First-principles data

AlGaSb2 [P-4m2, #115], substitutional sodium impurity at the aluminum site (Na_{Al}), an ordered alloy, with the pure elements as reservoirs | r²SCAN+rVV10 with HSE06 band edges (remark: not checked against measurements) | midgap formation energy: 1.80 eV | equilibrium charge state for a mid-gap Fermi level: -2 e
HfSiO4 [I41/amd, #141], substitutional nickel impurity at the hafnium site (Ni_{Hf}), with the pure elements as reservoirs | r²SCAN with HSE06 band edges (remark: not checked against measurements) | midgap formation energy: 8.80 eV | equilibrium charge state for a mid-gap Fermi level: -2 e
Zn4SeS3 [P-43m, #215], substitutional nitrogen impurity at the sulfur site (N_{S}), an ordered alloy, with the pure elements as reservoirs | r²SCAN with HSE06 band edges (remark: not checked against measurements) | midgap formation energy: 2.58 eV | equilibrium charge state for a mid-gap Fermi level: -1 e
rhombohedral Bi2Se3, substitutional cobalt impurity at the bismuth site (Co_{Bi}), with the pure elements as reservoirs | rev-vdW-DF2 with HSE06 band edges (remark: not checked against measurements) | midgap formation energy: 1.51 eV | equilibrium charge state for a mid-gap Fermi level: 0.00 e